First-principles data

MnCd<sub>3</sub>Ag<sub>8</sub>Ge<sub>4</sub>Te<sub>8</sub>Se<sub>8</sub> in C2 was studied in r2SCAN+rVV10 (remark: the magnetic order is undecided), where its net moment equals 0.2 μB/atom.
Li4Ta4O9 in P-31m was studied in a learned potential, on slabs that it relaxed and DFT didn't, where its mean surface energy of the equilibrium shape, from slabs that a learned potential relaxed and DFT didn't equals 0.85 J/m², its share of the equilibrium shape on its main form of face, from slabs that a learned potential relaxed and DFT didn't equals 68 %, its flatness of the equilibrium shape, from slabs that a learned potential relaxed and DFT didn't equals 3.96, its elongation of the equilibrium shape, from slabs that a learned potential relaxed and DFT didn't equals 1 and its sphericity of the equilibrium shape, from slabs that a learned potential relaxed and DFT didn't equals 0.65.